First-principles data

α-cristobalite SiO2(101) surface with 4.9 single silanol groups per nm², N atom (in C4H11N2Sb; bonded to 2 C and Sb; accepting an H bond from O) of the adsorbed product of the step O-Sb(NMe2)2* + H → O-Sb(NMe2)(NMeCH2)* + H2 (earlier: Sb(NMe2)3 binds at O-H and loses NMe2 as HNMe2), coverage 0.61 × 10¹⁴ cm⁻² by r²SCAN+rVV10 (remark: the product may have lower forms) -> bond length N-C 1.47 Å, bond length N-Sb 2.11 Å, hydrogen-bond length from H to its acceptor (accepted from O) 1.58 Å, height above the adsorbate-free surface's top heavy atom 1.7 Å
elementary step *Co(tmeda)Cl2 + *AlCl3 → *Co(tmeda)Cl + *AlCl4 on CoAl(110) (Al/Co-terminated), tmeda: tetramethylethylenediamine by harmonic transition-state theory on RPBE//rev-vdW-DF2 (remark: a bond is so stretched that an adsorbate may be little more than its pieces; the program warned about an electronic state; only an estimate, as no saddle converged; further bonds break past the saddle) -> log10 of the backward rate constant in s⁻¹ (300 °C, per site at unit coverages) -2.7
beta-trisilicon tetranitride, (Hf_Si + C_Si) complex, μ_tot(q = +1) = 1 μB, μ_tot(q = 0) = 0 μB, q = 0 in a metastable atomic configuration by HISS + one-dimensional multiphonon theory with HSE06 coupling (remark: such values missed their lab check badly, and real capture can be far faster) -> direct multiphonon capture cross-section at 300 K (hole capture at charge 0) 2.3e-15 cm²
elemental silicon (Si), (B_Si + Al_Si) complex, N↑ − N↓ equivalent to 1 μB at q = -1 and 0 μB at q = -2 by DFT-HSE06 (remark: the pair isn't bound at some charges; from an extrapolated curve; such barriers missed their lab check, and real ones can be far lower) -> Marcus capture barrier (electron capture at charge -1) 0.55 eV, classical capture barrier from the configuration-coordinate curves (hole capture at charge -2) 0.36 eV, Marcus capture barrier (hole capture at charge -2) 0.18 eV
H adsorbed as a single atom on Ru(0001) carrying 2.5 C5H4CH3 fragments/nm², 1.59 nm² surface supercell by rev-vdW-DF2 -> net Bader charge on the adsorbate -0.28 e, work function change on adsorption 0.01 eV, highest harmonic wavenumber of the adsorbate 1114 cm-1
reconstructed bare monoclinic HfO2(001) with 0.9 nm⁻² of O sites then each taken by 2 Cl, recoil ejection of HfCl from the surface, outward normal recoil of the entire HfCl group, E = 20.65 eV (4 Hf-O bonds to the substrate, Hf depth 1.77 Å from the topmost atom), 1.06 nm² lateral cell, 0 K, 1 trajectory, ejected fragment = kicked atoms + ligands carried along − any that split off by r²SCAN molecular dynamics (remark: may be off, as the trajectory didn't conserve energy well) -> magnetic moment within the departing fragment's atomic spheres (at 13.51 fs) 0.00 μB, magnetic moment within the departing fragment's atomic spheres (at 26.5 fs) 0.00 μB, magnetic moment within the departing fragment's atomic spheres (at 39.99 fs) 0.00 μB, magnetic moment within the departing fragment's atomic spheres (at 53.78 fs) 0.00 μB, magnetic moment within the departing fragment's atomic spheres (at 73.38 fs) 0.00 μB, magnetic moment within the departing fragment's atomic spheres (at 93.4 fs) 0.00 μB
Ni(iPr-amd)2 adsorbed on Al-terminated Ni2Al3(10-11), iPr-amd: N,N'-diisopropylacetamidinate by detailed balance with unit sticking on rev-vdW-DF2 (remark: this method missed its lab check on binding energies; some starts fell apart, so it may be short-lived) -> log10 of the desorption rate constant in s⁻¹ (200 °C) -32.2, log10 of the desorption rate constant in s⁻¹ (300 °C) -22.7, log10 of the desorption rate constant in s⁻¹ (400 °C) -16.0
the reaction HCOOH* → HCOO* + H* on Ir(111) precovered with 1.9 acac per nm², 1.61 nm² cell, acac: acetylacetonate by rev-vdW-DF2 (remark: not checked against measurements) -> reaction energy (each species adsorbed separately) -0.68 eV